Calculated properties

Rh₂IrS₆ (C2/m, #12) by r²SCAN => nearest neighbours (Rh–S) 2.33 Å, nearest neighbours (Ir–S) 2.35 Å